YSc5Ir6 in Cmmm, #65
functional: r2SCAN meta-GGA
reflectivity (450 nm): 30 %
reflectivity (550 nm): 54 %
reflectivity (633 nm): 66 %
reflectivity (650 nm): 67 %

Ni2AuSn in Pmmn, #59
functional: r2SCAN meta-GGA
reflectivity (450 nm): 44 %
reflectivity (550 nm): 42 %
reflectivity (633 nm): 44 %
reflectivity (650 nm): 45 %

La2PdZn7 in P-4m2, #115
functional: r2SCAN meta-GGA
reflectivity (450 nm): 58 %
reflectivity (550 nm): 62 %
reflectivity (633 nm): 65 %
reflectivity (650 nm): 66 %

BiAuSe in P3m1, #156
functional: r2SCAN+rVV10
reflectivity (450 nm): 75 %
reflectivity (550 nm): 77 %
reflectivity (633 nm): 74 %
reflectivity (650 nm): 75 %